Simulation summary

1. H-covered Ge(111), reaction CH3(g) + H* → CH4(g) (abstraction by a radical) at a surface Ge atom, lateral cell area of 1.25 nm²: HSE06-D3(BJ)//r²SCAN+rVV10 (remark: not checked against measurements) adsorption energy of the reactant before it reacts (negative values mean binding) -0.11 eV, net reaction energy including product desorption, from separated reactants to separated products -1.61 eV
2. Si0.5Ge0.5(100)-(2×1), with one Cl on each dimer atom, etch step (*Si)2(*SiCl)GeCl + Cl(g) → (*Si)(*SiCl)GeCl2 + *Si• (Cl• breaking the Ge-Si back bond, from the Ge side), at a site where one Ge atom starts bonded to Cl at 2.16, Si at 2.40, Si at 2.41, Si at 2.46 Å, 1.22 nm² cell: RPBE//r²SCAN+rVV10 (remark: not checked against measurements; one random arrangement of the alloy; without the halogen atom's spin-orbit coupling) ΔE_ads before reaction (negative if bound) -0.11 eV
3. β-Si3N4(10-10) (NH2: 4.5 nm⁻², NH: 4.5 nm⁻²), etch step (*N)3SiF + H2O(g) → (*N)2SiF(OH) + *NH (H2O breaking the Si-N back bond), 1.32 nm² slab model: HSE06-D3(BJ)//r²SCAN+rVV10 with a ωB97M-V cluster correction (remark: not checked against measurements) ΔE_ads prior to reaction (< 0 when bound) -0.64 eV
4. α-cristobalite SiO2(101) at a single-silanol coverage of 4.9 groups/nm², etch step (*O)3Si(CF3) + HCl(g) → (*O)3SiCl + CHF3(g) (HCl replacing CF3), 1.63 nm² slab model: HSE06-D3(BJ)//r²SCAN+rVV10 (remark: not checked against measurements) ΔE_ads prior to reaction (< 0 when bound) -0.40 eV
5. chlorinated α-Al2O3(0001) with surface densities of 5.1 nm⁻² terminal Cl and 5.1 nm⁻² bridging OH, reaction O-H* + SiH2(NEt2)2 → O-SiH2(NEt2)* + HNEt2 (first ligand exchange), lateral cell area of 1.37 nm²: ωB97M-V//r²SCAN+rVV10 (remark: not checked against measurements) adsorption energy of the reactant before it reacts (negative values mean binding) -0.61 eV, net reaction energy including product desorption, from separated reactants to separated products 0.37 eV, E(separated products, best site found) − E(separated reactants) -0.40 eV, ΔE_rxn from the separated reactants to the adsorbed products, prior to desorption -0.04 eV, energy needed to release the adsorbed product into the gas phase 0.41 eV
6. H-covered Si(111) with one adatom bound to each topmost Si, etch step (*Si)SiBr3 + HBr(g) → *SiH + SiBr4(g) (HBr breaking the last Si-Si back bond; once the site has reacted with 2 HBr), 1.15 nm² slab model: HSE06-D3(BJ)//r²SCAN+rVV10 (remark: not checked against measurements) ΔE_ads prior to reaction (< 0 when bound) -0.27 eV
7. bare monoclinic HfO2(-111), etch step *HfCl + HCl(g) → *HfCl-Cl + H (on 1 O), where Cl is shared with Hf (HCl splitting its H-Cl bond; once the site has reacted with 1 HCl), 1.31 nm² cell: rev-vdW-DF2//r²SCAN+rVV10 (remark: not checked against measurements) ΔE_ads before reaction (negative if bound) -0.69 eV
8. hydroxylated bixbyite In2O3(111), with 3.4 bridging OH per nm², reaction OH* + N2H4 → NHNH2* + H2O (surface group's replacement), 1.78 nm² cell: RPBE//r²SCAN+rVV10 (remark: not checked against measurements) adsorption energy of the reactant before it reacts (negative values mean binding) -0.52 eV, net reaction energy including product desorption, from separated reactants to separated products 0.04 eV, ΔE_rxn from the separated reactants to the adsorbed products, prior to desorption -0.16 eV, energy needed to release the adsorbed product into the gas phase 0.21 eV
9. clean cation-polar (A) InP(111)-2×2 surface, reaction PH2C(CH3)3(g) → PHC(CH3)3* + H* (dissociative adsorption; PHC(CH3)3 goes to the In atom and H to the P atom) at two bonded surface atoms (bare In and bare P), lateral cell area of 1.80 nm²: r²SCAN+rVV10 (remark: not checked against measurements) adsorption energy of the reactant before it reacts (negative values mean binding) -0.84 eV, overall reaction energy, from the separated reactants to the product -0.71 eV
10. a-InGaZnO4 surface, OH coverage 6.9 nm⁻², reaction O-WCl4* + H2O → O-WCl3(OH)* + HCl (co-reactant's ligand exchange; following O-H* + WCl5 → O-WCl4* + HCl; the grafted W is bonded to one O and one OH of the surface), lateral cell area of 1.16 nm²: rev-vdW-DF2//r²SCAN+rVV10 (remark: not checked against measurements; one patch of a glass that a learned potential made; the reference surface relaxed to a lower form; the starting fragment isn't quite the equation's) adsorption energy of the reactant before it reacts (negative values mean binding) -0.96 eV
11. diamond(100)-(2×1), with one H on each dimer atom, etch step H(g) → H (on its neighbour C), with the surface's C-C parted (the first reaction of H• near the C-C back bond of (*C)2(*CH)CH), 1.01 nm² cell: HSE06-D3(BJ)//r²SCAN+rVV10 (remark: not checked against measurements) ΔE_ads before reaction (negative if bound) -0.02 eV, reaction energy ΔE_r from the isolated reactants to the product 0.74 eV
12. MgF2(110), ligand transfer F* + SnCl4 → Cl* + SnFCl3, which hands Cl to a top Mg atom (originally bonded to 5 F), A = 1.58 nm² per surface cell: r²SCAN+rVV10 (remark: not checked against measurements) ΔE_ads before reaction (negative if bound) -1.40 eV, ΔE_rxn (separated reactants → adsorbed products, before desorption) -1.02 eV, ΔE (separated reactants → separated products, most stable surface structure found) 1.18 eV
13. clean InN(0001) with a 2×2 In-adatom reconstruction, reaction CH4(g) → CH3* + H* (dissociative adsorption; CH3 goes to the In rest atom and H to the In adatom) at an adatom and the nearest rest atom (bare In and bare In), lateral cell area of 1.30 nm²: RPBE//r²SCAN+rVV10 (remark: not checked against measurements; its electronic state is in doubt; the surface has already gained unpaired spins) adsorption energy of the reactant before it reacts (negative values mean binding) 0.17 eV
14. bare rutile-phase TiO2(110) slab, ligand transfer O* + Htfac → O-H* + tfac* (tfac = trifluoroacetylacetonate), which hands tfac to a top Ti atom (originally bonded to 5 O), A = 1.15 nm² per surface cell: RPBE//r²SCAN+rVV10 (remark: not checked against measurements; sensitive to the slab's thickness) ΔE_ads before reaction (negative if bound) 0.36 eV, reaction energy ΔE_r from the isolated reactants to the product -0.11 eV
15. hydroxylated rutile SnO2(110), with 4.7 terminal OH and 4.7 bridging OH per nm², reaction OH* + H2O2 → OOH* + H2O (surface group's replacement), 1.29 nm² cell: rev-vdW-DF2//r²SCAN+rVV10 (remark: not checked against measurements; sensitive to the slab's thickness) adsorption energy of the reactant before it reacts (negative values mean binding) -0.60 eV, net reaction energy including product desorption, from separated reactants to separated products 0.13 eV, E(separated products, best site found) − E(separated reactants) -0.21 eV, ΔE_rxn from the separated reactants to the adsorbed products, prior to desorption -0.49 eV, energy needed to release the adsorbed product into the gas phase 0.62 eV
16. hydroxylated β-Ga2O3(010) surface (5.8 terminal OH nm⁻², 5.8 bridging OH nm⁻²), reaction OH* + phenol → OPh* + H2O (surface group's replacement), lateral cell area of 1.37 nm²: r²SCAN+rVV10 (remark: not checked against measurements) adsorption energy of the reactant before it reacts (negative values mean binding) -1.12 eV, net reaction energy including product desorption, from separated reactants to separated products -0.19 eV, E(separated products, best site found) − E(separated reactants) -0.39 eV, ΔE_rxn from the separated reactants to the adsorbed products, prior to desorption -0.72 eV, energy needed to release the adsorbed product into the gas phase 0.52 eV
17. otherwise H-covered Ge(001) with a (2×1) reconstruction, reaction SiH2Cl2(g) → SiHCl2* + H* (dissociative adsorption; SiHCl2 goes to the Sn atom and H to the Ge atom) at the two atoms of one dimer (bare Ge and bare Sn), lateral cell area of 2.56 nm²: HSE06-D3(BJ)//r²SCAN+rVV10 (remark: not checked against measurements) adsorption energy of the reactant before it reacts (negative values mean binding) -0.61 eV, ΔE_rxn from the separated reactants to the product, at the most favourable site found -1.69 eV
18. monolayer MoS2, with one top S in 16 missing, etch step CH3F(g) → CH3 (near the surface, with no covalent bond to it) + F (on 2 Mo) (CH3F breaking its C-F bond), 1.40 nm² cell: rev-vdW-DF2//r²SCAN+rVV10 (remark: not checked against measurements) ΔE_ads prior to reaction (< 0 when bound) -0.22 eV, energy of the product state with respect to the non-interacting reactants 0.58 eV
19. alpha-AlF3 (01-12), 5-fold coordinated site, ligand transfer F* + SOCl2 → Cl* + SOFCl, which hands Cl to a top Al atom (originally bonded to 5 F), A = 1.92 nm² per surface cell: r²SCAN+rVV10 (remark: not checked against measurements) ΔE_ads before reaction (negative if bound) -1.51 eV, ΔE_rxn (separated reactants → adsorbed products, before desorption) -0.08 eV
20. 4H-SiC(11-20) that is otherwise covered with H, reaction H(g) + CH3* → CH4(g) (abstraction by a radical) at a surface Si atom, neighbouring C atom carrying H, lateral cell area 1.07 nm²: HSE06-D3(BJ)//r²SCAN+rVV10 with a ωB97M-V cluster correction (remark: not checked against measurements) adsorption energy of the reactant before it reacts (negative values mean binding) 0.03 eV, net reaction energy including product desorption, from separated reactants to separated products -0.78 eV, ΔE_rxn from the separated reactants to the adsorbed products, prior to desorption -0.92 eV, energy needed to release the adsorbed product into the gas phase 0.14 eV
21. β-PbF2(111), ligand transfer F* + AlCl(CH3)2 → Cl* + AlF(CH3)2, which hands Cl to a top Pb atom (originally bonded to 7 F), 1.35 nm² cell: RPBE//r²SCAN+rVV10 (remark: not checked against measurements) ΔE_ads before reaction (negative if bound) -0.12 eV
22. otherwise clean α phase of the c(4×4) reconstruction of GaAs(001), reaction PH3(g) + Cl* → PH2* + HCl(g) (exchange with a surface group; the molecule's H atom bonds to the surface group's Cl atom, and the rest of the molecule stays on the surface) at a surface Ga atom, an adjacent As H-terminated, middle dimer in its block, cell 1.28 nm²: RPBE//r²SCAN+rVV10 (remark: not checked against measurements) adsorption energy of the reactant before it reacts (negative values mean binding) -0.29 eV, net reaction energy including product desorption, from separated reactants to separated products 0.63 eV, ΔE_rxn from the separated reactants to the adsorbed products, prior to desorption 1.18 eV
23. bare monoclinic WO3(001), etch step *W + *OH + HBr(g) → *W-Br + H2O(g) (HBr turning OH into H2O; once the site has reacted with 1 HBr), 1.08 nm² cell: rev-vdW-DF2//r²SCAN+rVV10 (remark: not checked against measurements) ΔE_ads before reaction (negative if bound) -0.50 eV, reaction energy ΔE = E(separated products) − E(separated reactants) 0.38 eV, ΔE_rxn (separated reactants → adsorbed products, before desorption) -0.64 eV